Computed values

Within r2SCAN+rVV10, C10H9N3OS (P-1) is found to have a mean Bader basin volume V_Bader of C of 9.9 Å^3, a mean Bader basin volume V_Bader of H of 5.1 Å^3, a mean Bader basin volume V_Bader of O of 16.5 Å^3, a mean Bader basin volume V_Bader of N of 12.8 Å^3 and a mean Bader basin volume V_Bader of S of 31.8 Å^3. Ca2LaNbO6 (R3, No. 146) was studied in DFT (r2SCAN), where its distance between the nearest niobium and oxygen atoms equals 1.95 Å, its distance between the nearest calcium and oxygen atoms equals 2.27 Å and its distance between the nearest lanthanum and oxygen atoms equals 2.30 Å. Sc2V4Zn3N3 (C2/c, No. 15) was studied in DFT (r2SCAN), where its number of electrons in occupied 2p states per N atom equals 4.1 and its N 2p-band center vs. EF (occupied states) equals -5.80 eV. WCr (Pm-3m) was studied in DFT (r2SCAN), where its distance between the nearest tungsten and chromium atoms equals 2.61 Å. Ni6Ge2Sb (P-62m, No. 189) was studied in DFT (r2SCAN), where its atomic volume equals 12.6 Å³/atom. BaRh4Sb2O12 (I4/m) was studied in DFT (r2SCAN), where its pressure derivative of the band gap equals 10.4 meV/GPa, its calculated bandgap volume deformation potential αV equals -1.45 eV, its calculated change in the smallest direct energy gap per unit volumetric strain equals -2.03 eV and its modulus of hydrostatic compression equals 139 GPa. HoPt3 (Pm-3m) was studied in DFT (r2SCAN), where its shear modulus equals 80.2 GPa, its modulus of elasticity equals 211 GPa, its negative ratio of transverse to axial strain equals 0.32, its ρ equals 18.4 g cm⁻³, its modulus of hydrostatic compression equals 194 GPa and its elastic anisotropy (universal index) equals 0.26. Ca(BF4)2 (calcium tetrafluoroborate) (R-3, No. 148) was studied in hybrid DFT (HSE06), where its calculated electronic band gap equals 11.00 eV.